DFT results

Experimentally, undoped ZnGeP2 (chalcopyrite, I-42d) has a band gap of 2.2 eV (298 K). DD-RSH-CAM gives Rh replacing Ge (RhGe) in chalcopyrite ZnGeP2 (I-42d) (1 of 10 replaced) a calculated widest gap in the density of states around EF of 0.314 eV, a M_tot per cell of 1 Bohr magnetons and a maximum site-projected spin moment of 0.339 Bohr magnetons.
BEEF-vdW gives Hf2Zr2C (C2/m) a cell volume per atom of 19.2 Å^3/atom.
HSE predicts that a neutral Te vacancy (site 2 of 2) in PdTe2 (Pnma) (24-atom cell, Te-rich) (remark: doubtful: it includes the strain energy of another functional's geometry) has an E_f of 1.11 eV.
r²SCAN gives a neutral Cl vacancy in Cs2RuCl2Br4 (I4/mmm) (36-atom cell) a M_tot per cell of 7 Bohr magnetons and a maximum site-projected spin moment of 1.375 Bohr magnetons.